Computed values

DD-r²SCAN predicts that a defect pair of a substitutional beryllium impurity at the aluminum site and a substitutional oxygen impurity at the arsenic site in zinc blende aluminum arsenide (F-43m) (in its lowest form at each charge) (remark: not checked against measurements) has a minimum principal component of the elastic dipole tensor for q = 0 (positive = expansive) of -19.3 eV, an intermediate eigenvalue of the elastic dipole tensor in charge state 0 (positive for lattice expansion) of -19.3 eV and a maximum eigenvalue of the elastic dipole tensor P$_{ij}$ for q = 0 (positive = expansive) of -4.6 eV.
HSE06 predicts that a defect pair of sulfur at a substitutional site and tellurium at a substitutional site in diamond cubic silicon (in its lowest form at each charge) has a lowest eigenvalue of the elastic dipole tensor in charge state +2, with the Fermi level at the VBM (positive for lattice expansion) of 3.3 eV, an elastic dipole P$_{mid}$ (intermediate eigenvalue, positive for outward expansion of the crystal), charge +2, E$_F$ = VBM of 3.3 eV and a highest principal component of the elastic dipole tensor, P$_{max}$ (charge state +2, Fermi level at the valence band maximum, positive for expansion of the host) of 17.7 eV.
HSE06 gives a defect pair of a substitutional carbon impurity at the boron site and a substitutional oxygen impurity at the nitrogen site in c-boron nitride (in its lowest form at each charge) (remark: not checked against measurements) a minimum principal component of the elastic dipole tensor for q = 0 (positive = expansive) of -5.4 eV, an intermediate eigenvalue of the elastic dipole tensor in charge state 0 (positive for lattice expansion) of -5.4 eV and a maximum eigenvalue of the elastic dipole tensor P$_{ij}$ for q = 0 (positive = expansive) of 22.2 eV.
r2SCAN predicts that a defect pair of a substitutional carbon impurity at the oxygen site and a substitutional magnesium impurity at the zirconium site in monoclinic zirconia (P2$_1$/c) (in its lowest form at each charge) (remark: not checked against measurements) has a lowest eigenvalue of the elastic dipole tensor in charge state +2, with the Fermi level at the VBM (positive for lattice expansion) of -2.2 eV, an elastic dipole P$_{mid}$ (intermediate eigenvalue, positive for outward expansion of the crystal), charge +2, E$_F$ = VBM of 0.5 eV and a highest principal component of the elastic dipole tensor, P$_{max}$ (charge state +2, Fermi level at the valence band maximum, positive for expansion of the host) of 3.8 eV.